Simulation summary

HSE06 on r2SCAN geometries run on low-density a-InGaZnO₄ (ρ = 5.53 g/cm³), O atom (bonded to 2 In and 1 Ga; 3.28 Å from the defect) at an O vacancy holding one H (charge -1; as H on metal; the missing O was bonded to 1 In and 2 Ga; nearest metals Ga at 1.6 Å, In at 2.3 Å, Ga at 2.6 Å, Zn at 3.5 Å and Ga at 3.5 Å) (remark: such values missed their lab check; a learned potential made the glass; metals trap two of the electrons, and in HSE06 such forms are almost never as stable as charge +1; includes a lasting rearrangement of the glass) finished: quadrupole coupling C_Q of ¹⁷O = 5.13 MHz